Calculated properties

Rb2HfW3O12 (space group R-3m) by r2SCAN with spin–orbit coupling => VB spin splitting 0.00 meV, k-linear spin-splitting coefficient of the valence band 0.00 eV Å, conduction-electron spin splitting 0.00 meV, conduction-band spin-splitting coefficient α 0.00 eV Å
lithium chromium oxide (LiCrO<sub>2</sub>) (space group Fd-3m) by r2SCAN+U => principal EFG component V<sub>zz</sub> at the Li site -0.055 ×10²¹ V/m², EFG asymmetry parameter η at the Li site 0.25, Li quadrupolar coupling constant C<sub>Q</sub> (absolute value) 0.053 MHz, position of the highest-frequency peak in the lithium NQR spectrum 0.027 MHz, principal EFG component V<sub>zz</sub> at the Cr site -0.51 ×10²¹ V/m², EFG asymmetry parameter η at the Cr site 0.61